Calculations on a (110)-oriented slab of RuAl (roughly 11 angstroms thick) with DFT (PBE) yield a lattice parameter a of 3.004 Å, a lattice parameter b of 4.248 Å, a nearest-neighbor distance averaged over all atoms of 2.589 Å and a vertical height h between the lowest and highest atoms of 8.460 Å.
Calculations on the (100) surface of Li2Mg (space group Cmcm) (4.9 Å film) with DFT (PBEsol) yield a D(E) averaged from about 0.4 eV below to about 0.4 eV above E_F of 0.573 states/eV per atom.
Calculations on a neutral missing Ta atom (VTa) (11-fold site) in Ta5Si3 (space group No. 69) (32-atom cell, Si-rich growth conditions) with DFT (PBEsol) (remark: doubtful) yield a ΔE_f of 2.2 eV.
With DFT (PBEsol), we obtain for a neutral missing In atom (VIn) in BiInO3 (space group No. 155) (supercell of 30 atoms) a mean outward NN displacement Δr around the defect of 0.327 Å and a maximum change in position of a host atom of 0.453 Å.